Task: estimate the WC result for a sheet of Ge2S3Te.
Answer: density of states within about 0.2 eV of the Fermi level 0.244 states/eV per atom

Task: estimate the HISS result for MgRuAl in Amm2 (on the lattice of MgRuGa).
Answer: calculated band gap 0.0 eV